First-principles data

CoPtNi6Si8 (space group Pm), at 2.5 GPa by optB86b-vdW -> DOS within ~0.4 eV of EF 0.273 states/eV per atom
Al4HfC4 (space group P-3m1), on the lattice of Al4TiC4 by rev-vdW-DF2 -> DOS within ~0.4 eV of EF 0.109 states/eV per atom